{"formula": "tetragonal Li4BaPd2", "sg": "P4_2/mnm, tetragonal", "xc": "r²SCAN", "net magnetization [μ_B/atom]": 0.00}
{"formula": "monoclinic CrGa2", "sg": "C2/c, monoclinic", "xc": "r²SCAN", "net magnetization [μ_B/atom]": 0.00}
{"formula": "γ-GeTe", "xc": "HSE06+D3", "net magnetization [μ_B/atom]": 0.00}
{"formula": "triclinic NiAsO3", "sg": "P1, triclinic", "xc": "r2SCAN+U", "net magnetization [μ_B/atom]": 0.00}
{"formula": "Mg3BiSb", "sg": "P3m1", "xc": "r²SCAN", "net magnetization [μ_B/atom]": 0.00}
{"formula": "Ca4Ni3In16", "sg": "P4/mmm", "xc": "r²SCAN", "net magnetization [μ_B/atom]": 0.00}
{"formula": "hexagonal Li3Sb", "xc": "r²SCAN", "net magnetization [μ_B/atom]": 0.00}
{"formula": "trigonal BaRu2O6", "sg": "P-31m, trigonal", "xc": "r²SCAN", "net magnetization [μ_B/atom]": 0.00}
{"formula": "orthorhombic Li4TiO4", "sg": "Cmcm, orthorhombic", "xc": "r2SCAN+rVV10", "net magnetization [μ_B/atom]": 0.00}
{"formula": "tetragonal Sr2Rh7P6", "sg": "P-42_1m, tetragonal", "xc": "r²SCAN", "net magnetization [μ_B/atom]": 0.00}
{"formula": "ScHfSb", "sg": "I4/mmm", "xc": "r²SCAN", "net magnetization [μ_B/atom]": 0.00}
{"formula": "ilmenite-type MgGeO3", "sg": "R-3, rhombohedral", "xc": "optB86b-vdW", "net magnetization [μ_B/atom]": 0.00}
{"formula": "tetragonal Fe5Ir4", "sg": "I4/mmm, tetragonal", "xc": "r²SCAN", "net magnetization [μ_B/atom]": 0.00}
{"formula": "rhombohedral Pr2Ni3Rh", "sg": "R-3m, rhombohedral", "xc": "r²SCAN", "remark": "4f moments left out", "net magnetization [μ_B/atom]": 0.00}
{"formula": "orthorhombic Ra2Si", "sg": "Pnma, orthorhombic", "xc": "HSE06", "net magnetization [μ_B/atom]": 0.00}
{"formula": "rhombohedral Nd4Cd3", "sg": "R-3, rhombohedral", "xc": "r²SCAN", "remark": "4f moments left out", "net magnetization [μ_B/atom]": 0.28}
{"formula": "monoclinic HgCd2O3", "sg": "C2/m, monoclinic", "xc": "r²SCAN", "net magnetization [μ_B/atom]": 0.00}
{"formula": "tetragonal CaLa2S4", "sg": "I-42d, tetragonal", "xc": "r²SCAN", "net magnetization [μ_B/atom]": 0.00}
{"formula": "tetragonal NbAu3", "sg": "I4/mmm, tetragonal", "xc": "r2SCAN+rVV10", "net magnetization [μ_B/atom]": 0.00}
{"formula": "MnP-type CrP", "sg": "Pnma", "xc": "PBEsol", "net magnetization [μ_B/atom]": 0.00}
{"formula": "cubic YCu3Cr4O12", "sg": "Im-3, cubic", "xc": "r2SCAN+U", "net magnetization [μ_B/atom]": 0.00}
{"formula": "In4Te3Se", "sg": "P2/c", "xc": "r2SCAN+rVV10", "net magnetization [μ_B/atom]": 0.00}
{"formula": "cubic Laves phase TaBe2", "xc": "r²SCAN", "net magnetization [μ_B/atom]": 0.00}
{"formula": "hexagonal Ca5As3", "sg": "P6_3/mcm, hexagonal", "xc": "r²SCAN", "remark": "the magnetic order is undecided", "net magnetization [μ_B/atom]": 0.12}
{"formula": "cubic Hf6Cu7Zn16", "sg": "Fm-3m, cubic", "xc": "r²SCAN", "net magnetization [μ_B/atom]": 0.00}
{"formula": "triclinic BiNiO(AsO4)", "sg": "P-1, triclinic", "xc": "r²SCAN", "net magnetization [μ_B/atom]": 0.00}
{"formula": "HfVO4", "sg": "Cmmm", "xc": "r²SCAN", "net magnetization [μ_B/atom]": 0.00}
{"formula": "Bi2OF4", "sg": "C2/c", "xc": "r2SCAN+rVV10", "net magnetization [μ_B/atom]": 0.00}
{"formula": "BaCu2S2", "sg": "I4/mmm", "xc": "r²SCAN", "net magnetization [μ_B/atom]": 0.00}
{"formula": "orthorhombic Mg2ZnTe3", "sg": "Imm2, orthorhombic", "xc": "r2SCAN+rVV10", "net magnetization [μ_B/atom]": 0.00}
{"formula": "tetragonal Li2HgSnTe4", "sg": "I-42m, tetragonal", "xc": "r2SCAN+rVV10", "net magnetization [μ_B/atom]": 0.00}
{"formula": "Ag2Se3", "sg": "Fdd2", "xc": "r2SCAN+rVV10", "net magnetization [μ_B/atom]": 0.00}